Calculated properties

Ta2O5 (space group Pmmn); DFT-PBE (remark: doubtful: it includes the strain energy of another functional's geometry); energy difference ΔE with respect to the Pbam phase -59.48 meV atom⁻¹